- IrGe2 [C2/m], neutral V_Ge defect (site 3 of 3), 36-atom simulation cell, Ge-rich chemical potentials: AM05 (remark: doubtful: it includes the strain energy of another functional's geometry) energy of formation 2.26 eV